crystal	symmetry	system	method	result
Sc2 Si1 Te1	#166	(10-10)-plane biaxial strain: +2%	WC	DOS near EF (about ±0.2 eV) 0.218 states/eV per atom; mean Fermi speed 5.241 10⁵ m/s
La2 O5 Se1	#39	-	r²SCAN	V/N 16.8 Å³/atom